dissociation of gaseous RuF3(OH) into RuF3 and OH | B2GP-PLYP-D3(BJ)//ωB97X-D3(BJ) (remark: not checked against measurements; a ground state's spin is unsure) | 0 K bond dissociation energy: 2.75 eV
the gas-phase dissociation GeMe(SiH3) → GeMe + SiH3 | PBE0-D3(BJ)//ωB97X-D3(BJ) (remark: not checked against measurements) | 0 K bond dissociation energy: 2.37 eV
removal of one oxygen atom from an isolated As(O)H2 molecule to leave AsH2 | CCSD(T)//ωB97X-D3(BJ) (remark: not checked against measurements) | 0 K bond dissociation energy: 3.28 eV
NiBr → Ni + Br (gas phase) | CCSD(T)//ωB97X-D3(BJ) (remark: not checked against measurements; includes a large, rough spin-orbit shift) | 0 K bond dissociation energy: 3.38 eV
the gas-phase dissociation BH3(NCMe) → BH3 + MeCN, NCMe: acetonitrile | B2GP-PLYP-D3(BJ)//ωB97X-D3(BJ) (remark: not checked against measurements) | 0 K bond dissociation energy: 0.80 eV
removal of one bromine atom from an isolated CrBr4 molecule to leave CrBr3 | ωB97M-V//ωB97X-D3(BJ) (remark: not checked against measurements; unsure, as CCSD(T) disagrees) | 0 K bond dissociation energy: 1.60 eV
removal of one chlorine atom from an isolated TiCl(OH) molecule to leave Ti(OH) | ωB97M-V//ωB97X-D3(BJ) (remark: not checked against measurements; a ground state's spin is unsure) | 0 K bond dissociation energy: 5.20 eV
dissociation of gaseous AlCl(NiPr2) into AlCl and NiPr2 | r²SCAN-D4//ωB97X-D3(BJ) (remark: not checked against measurements) | 0 K bond dissociation energy: 1.95 eV
the gas-phase dissociation AlCl(OSiH3) → AlCl + SiH3O | B2GP-PLYP-D3(BJ)//ωB97X-D3(BJ) (remark: not checked against measurements) | 0 K bond dissociation energy: 3.80 eV
removal of one hydrogen atom from an isolated SiH2ClBr molecule to leave SiHClBr | ωB97M-V//ωB97X-D3(BJ) (remark: not checked against measurements) | 0 K bond dissociation energy: 3.86 eV
gas-phase dissociation Ru(allyl)I → Ru(allyl) + I | r²SCAN-D4//ωB97X-D3(BJ) (remark: not checked against measurements) | 0 K bond dissociation energy: 3.20 eV
gas-phase dissociation n-C3F7I → CF2ICF2 + CF3, parent molecule: heptafluoro-1-iodopropane | B2GP-PLYP-D3(BJ)//ωB97X-D3(BJ) (remark: not checked against measurements) | 0 K bond dissociation energy: 3.71 eV
gas-phase dissociation SnMe2(OMe)2 → SnMe2(OMe) + OCH3 | PBE0-D3(BJ)//ωB97X-D3(BJ) (remark: not checked against measurements) | 0 K bond dissociation energy: 3.24 eV
removal of one fluorine atom from an isolated SnF2 molecule to leave SnF | B2GP-PLYP-D3(BJ)//ωB97X-D3(BJ) (remark: not checked against measurements) | 0 K bond dissociation energy: 5.21 eV
gas-phase dissociation CoCp(CO)(PH3) → CoCp(PH3) + CO | B2GP-PLYP-D3(BJ)//ωB97X-D3(BJ) (remark: not checked against measurements) | 0 K bond dissociation energy: 2.45 eV
the gas-phase dissociation HfH2Cl → HfH2 + Cl | PBE0-D3(BJ)//ωB97X-D3(BJ) (remark: not checked against measurements) | 0 K bond dissociation energy: 5.44 eV